DFT results

AlRu in Pm-3m, pair of hydrogen and oxygen interstitials, CsCl-type, 108 sites, 3.95 Å separation, no host atom shared as a neighbour, H surrounded by 2 Ru and 2 Al, O by 2 Al
functional: r²SCAN
remark: not checked against measurements
binding energy E_b (positive values indicate an attractive interaction): -0.035 eV

InGaZnO4 in the amorphous state, reaction Zn-O + H2 → Zn-H + H-O of one molecule with one Zn-O bond, representative Zn–O bond of 2.05 Å, attacked Zn 5-coordinated by O, leaving O bonded to 2 In and 2 Zn at 94°, 101° and 118° to the bond, transition state
functional: r2SCAN+rVV10
remark: a learned potential made the glass; reducing the cations instead may be far more favourable
net Bader charge of the zinc atom under attack: 1.27 e
q_Bader(leaving O): -1.21 e
Bader effective charge of the attacking H atom from the molecule: -0.20 e
Bader charge of the transferred hydrogen: 0.20 e

the reaction O2* → 2 O* on Rh(111) precovered with 3.0 PF3 per nm², 1.01 nm² cell
functional: harmonic transition-state theory on RPBE//rev-vdW-DF2
remark: any barrier to entering the layer is left out
log10(reaction probability per collision from the gas) at 300 °C, site blocking by the layer ignored: 0.0

TiN(111)/orthorhombic Hf0.5Zr0.5O2/TiN(111) stack with 5.6 additional O atoms per nm², Ti atom (bonded to 3 N at 2.05 to 2.09 Å and 3 O at 2.13 to 2.18 Å; bonded to the added O; in the electrode's outer plane that the polarization points towards) at interstitial O (1.2 Å outside the electrode's outer plane that the polarization points towards) in a stack
functional: LAK ΔSCF on r2SCAN geometries
remark: atoms' shifts narrowly missed their lab check; one small model of the interface; the oxide has a head-to-head domain wall; includes a wider rearrangement of the stack; atoms move off their sites
Ti 2p3/2 core-electron binding energy (CEBE) from the Fermi level, with one-line calibration to experiment: 454.73 eV
Ti 2p core-level shift relative to the mean binding energy inside the defect-free electrode: -0.29 eV

substitutional boron on the carbon site in the vicinity of the polar-face 4H-SiC/SiO2 interface, d = 6.4 Å into 4H-SiC, interface 1: SiO2/Si-face 4H-SiC(0001)
functional: HSE06
remark: one site in one model; this method missed its lab check
E(+1/0) − E_V in terms of the 4H-SiC valence band edge: 0.02 eV
E(0/-1) − E_V in terms of the 4H-SiC valence band edge: 0.63 eV

AlCl2 on the Al/Co-terminated (110) surface of CoAl at an initial P coverage of 5.5 atoms nm⁻², slab cell with a surface area of 0.91 nm²
functional: rev-vdW-DF2
remark: this method missed its lab check on clean surfaces; the program warned about an electronic state
ΔE_f (vs. Al(s), HCl(g), H2(g)): -3.86 eV
adsorption energy penalty vs. the clean surface (positive = weaker binding): -0.04 eV

wurtzite AlN, beryllium-for-aluminum substitution paired with a scandium-for-aluminum substitution (Be_Al–Sc_Al), charge +1, spin 1, about C1 symmetry, nucleus: Al with 4 N at 1.85 to 1.94 Å, 3.81 Å from the atom with the most spin
functional: HSE06
quadrupole coupling constant C_Q(²⁷Al): 8.07 MHz
EFG asymmetry parameter η: 0.55
spin-up minus spin-down electron count in the atom's Voronoi cell: -0.002 electrons
l = 0 projected spin population in the atom's PAW sphere: -0.003 electrons
p-orbital spin population in the atom's PAW sphere: -0.003 electrons
N_d↑ − N_d↓ in the atom's PAW sphere: 0.004 electrons

α-Al2O3, zinc-for-aluminum substitution paired with a zinc-for-aluminum substitution (Zn_Al–Zn_Al), charge 0, spin 1, about Ci symmetry, nucleus: Zn with 6 O at 1.91 to 2.16 Å, part of the defect, 1.98 Å from the atom with the most spin, mean of 2 alike
functional: HSE06
remark: HSE06, which gave the structure, may spread the hole too far; the isotropic part lacks core polarization
⁶⁷Zn A-tensor principal value closest to zero: -23.1 MHz
principal component of A(⁶⁷Zn) with the second-largest absolute value: -29.6 MHz
principal component of A(⁶⁷Zn) with the largest absolute value: -30.2 MHz

substitutional O on the S site near the interface of amorphous HfO2 on monolayer MoS2, 2.1 Å into the monolayer MoS2 from interface 1, at a site bonded to 3 Mo, Fermi level at the VBM of monolayer MoS2, against O2 molecules and orthorhombic S8
functional: HSE06+D3(BJ)
remark: one site in one model; not checked against measurements
ΔH_f (q = 0): -0.55 eV

bare GaAs(110), C atom (bonded to 3 H and Al; C-Al 1.97 Å) of intact adsorbed AlMe2Cl, coverage 0.74 per nm²
functional: PBEsol ΔSCF on r2SCAN+rVV10 geometries
remark: not checked against measurements
shift in C 1s binding energy from that of C bonded to 3 H and Al in gas-phase dimethylaluminum chloride (DMAC): -1.80 eV

2H-MoS2 in P63/mmc, Cl on S's site next to Se on S's site, 2H polytype, at the measured lattice, charge +1, atom: Cl with 3 Mo at 2.46 Å, part of the defect
functional: PBEsol ΔSCF on r2SCAN geometries
remark: such values missed their lab check, which had only other elements
Cl 2p core-level shift with respect to Cl_S in the +1 charge state: 0.04 eV

β-Si3N4(0001) with surface group densities of 6.0 nm⁻² for OH and 6.0 nm⁻² for NH, etch step (*N)2(*NH)Si(OH) + H2O(g) + H2O(g) → (*N)(*NH)Si(OH)2 + *NH + H2O(g) (H2O breaking the Si-N back bond (to *N), with a second H2O as the proton's relay), A_cell = 1.50 nm²
functional: rev-vdW-DF2//r2SCAN+rVV10
remark: not checked against measurements; the surface is metastable, as it has a lower form
combined adsorption energy E_ads of both molecules in the pre-reaction complex (negative if favourable): -1.14 eV
energy of the separated products relative to the separated reactants: 0.65 eV
ΔE_r for the most favorable site identified (isolated reactants → isolated products): 0.07 eV
E(adsorbed products) − E(separated reactants): 0.22 eV

a-InGaZnO (In:Ga:Zn = 2:1:1), O atom (bonded to 1 In and 2 Zn; 2.63 Å from the defect) at an O vacancy (charge 0; the missing O was bonded to 3 In and 1 Zn; nearest metals Zn at 1.5 Å, In at 2.1 Å, In at 2.1 Å, In at 2.6 Å and In at 3.5 Å)
functional: r²SCAN
remark: such values missed their lab check; a learned potential made the glass; it may ionize in a larger cell
C_Q (e²qQ/h) of ¹⁷O: 3.40 MHz
EFG asymmetry parameter η: 0.32

O vacancy near the interface of m-ZrO2(001) on a-SiO2, a-SiO2 side, 4.6 Å from interface 2, site with 2 Si nearest neighbors
functional: HSE06
remark: one site in one model; not converged with the cell's size; this method missed its lab check; includes rebonding
mass-weighted atomic displacement on charge capture or emission, ΔQ (+2/0): 15.0 amu^½ Å

hydroxylated (101) face of α-cristobalite SiO2 with 4.9 OH nm⁻² present as single silanols, gain peak (mostly the Si-O stretch of O bonded to In and Si) in the infrared difference spectrum (after less before, reacting groups only, field normal to the surface, 20 cm-1 line width) of the step In-O-H* + HfCl4 → In-O-HfCl3* + HCl (earlier: InMe3 binds at O-H and loses Me as CH4, then H2O replaces the grafted group's Me with OH, releasing CH4 (twice)), 1.6 nm² per periodic cell
functional: r2SCAN+rVV10
remark: not checked against measurements; the product may have lower forms
IR intensity gain per cell, expressed as a single line of equal peak height: 130 km/mol

oxygen vacancy with an added nitrogen atom near the interface of Al2O3 deposited on GaN(0001), interface 2, GaN (000-1) (N face)/amorphous Al2O3, d = 1.1 Å into the Al2O3
functional: TASK
remark: one site in one model; the same calculation in HSE06 missed its lab check
ε(0/-1) − E_VBM, GaN: 1.35 eV

Pd_Al defect 2.2 Å beneath the Al/Ir-terminated (110) surface of IrAl
functional: rev-vdW-DF2
remark: this method missed its lab check on pure metals
reaction energy ΔE for host + Pd(s) → Pd-substituted host + Al(s): 2.97 eV
E_seg (vs. equivalent site 4.4 Å deep, negative when this site is preferred): -0.09 eV

3C-SiC in F-43m, Au on C's site, charge +1
functional: HSE06
remark: rough, as its electronic state depends on the k-points; the force constants are rough
Au–Si bond-stretching stiffness for each of the 3 Si atoms closest to Au: 10.4 eV/Å²
spring constant along the line from gold to the 4th closest silicon atom: 11.7 eV/Å²

stibnite Sb2S3 in Pnma, interstitial Ru
functional: HSE06
remark: a lower state may be missing; this method missed its lab check
lowest stable charge state q: -4 e

Nb4N3 in I4/mmm, iron-for-niobium substitution (Fe_Nb), energetically preferred site among the inequivalent ones
functional: r²SCAN
remark: not checked against measurements
heat of solution of iron (references: bulk Fe and bulk Nb): 1.97 eV

reaction AlI3* → AlI2* + I* on Al-terminated Al3Ta(110) precovered with 3.6 N(CH3)2 per nm², slab cell with a surface area of 1.4 nm²
functional: optB88-vdW//rev-vdW-DF2
remark: the same calculation in rev-vdW-DF2 missed its lab check on clean surfaces' barriers; the layer rearranges into a higher form than its reference, and a lower one may exist; no saddle, and the path may rise further
peak energy of the proposed reaction pathway with respect to the gaseous reactant: -0.66 eV

reaction CoCp(CO)2* → CoCp(CO)* + CO* on Co/Si-terminated CoSi(100) precovered with 6.4 Cl per nm², slab cell with a surface area of 1.56 nm²
functional: rev-vdW-DF2
remark: this method missed its lab check on clean surfaces' barriers; the surface itself rearranges; the layer rearranges into a higher form than its reference, and a lower one may exist; the barrier may be too high, as the path starts above the reactants' lowest state
E_TS − E_IS, with the adsorbed reactant as initial state: 0.98 eV

diamond(111), with one H on each top C atom, band of the symmetric N-C stretch of CH3 bonded to N (mixed with the motion of the slab's own bonds; 4 modes per cell) at the reacting site after the step C-H* + Hf(NMe2)4 → C-Hf(NMe2)3* + HNMe2, 0.9 nm² cell
functional: r2SCAN+rVV10
remark: the product may have lower forms; less sure, as it couples to atoms that were held
min. harmonic freq. in the band: 963 cm^-1
harmonic wavenumber of the highest mode in the band: 988 cm^-1
harmonic infrared absorption frequency for surface-normal polarisation: 988 cm^-1
ω_harm (E ∥ surface): 965 cm^-1

isolated Au adatom on clean wurtzite ZnO(10-10)
functional: r2SCAN+rVV10
shortest interatomic distance to Zn at the top of the lowest hopping barrier: 2.57 angstrom
saddle-point height over the outermost atom of the clean surface, lowest-energy hopping path: 1.49 angstrom
Bader charge at the transition state for the most favourable hop: -0.06 e
absolute Hirshfeld spin moment of the adatom at the saddle point of the easiest hop: 0.50 μ_B